Calculated properties

InB3N4 in Cm, No. 8
functional: r2SCAN+rVV10
remark: doubtful
hole effective mass mh* harmonically averaged over directions: 0.692 m_e